First-principles data

According to DFT (r2SCAN), a random mixed crystal of CuIn₀.₃₇₅B₀.₆₂₅Se₂ (I4̄2d) has a mean first-shell distance R for In–Se pairs of 2.57 angstrom and a mean first-shell distance R for B–Se pairs of 2.12 angstrom.
At the r²SCAN+rVV10 with HSE06 band edges level, a Cd-on-Te antisite defect in rhombohedral ordered Mg₀.₂Cd₀.₈Te (R3m) (position 3a, x/a = 0, y/b = 0, z/c = 0.75) (remark: further charges may be stable) shows a zero-phonon line (ZPL) for electron capture at q = +2 of 0.90 eV, a lattice relaxation energy for electron capture by the +2 charge state of 0.66 eV, a mean phonon energy E_ph for capture of an electron by the +2 charge state of 9 meV, a lower-bound estimate of the Huang–Rhys parameter S for electron trapping in charge state +2 of 72.9 and a classical electron capture barrier ΔE_b (initial charge +2) of 0.02 eV.